DFT results

## non-crystalline Si3N4 with 4.3 surface NH2 and 4.3 surface NH per square nanometer, reaction [C7H5O2]* + Ru(EtCp)2 → EtCp* + [C7H5O2]Ru(EtCp) (Ru(EtCp)2 = bis(ethylcyclopentadienyl)ruthenium) at a full inhibitor layer of benzoic acid (bound by PhCOOH + NH2* → C7H5O2* + NH3; 4.3 per nm²), 1.16 nm² cell, gas at 10 Pa
transition-state theory on r2SCAN+rVV10 results
remark: not checked against measurements; from a constrained structure, not a true saddle; its edge-sharing tetrahedra may be unusually reactive; one patch of a glass that a learned potential made; the slab has a lower form; with estimated vibrations
log10 of the prefactor of the reaction from the adsorbed state in s⁻¹ (250 °C): 12.9
log10 of the rate constant of the reaction from the adsorbed state in s⁻¹ (250 °C): -90.2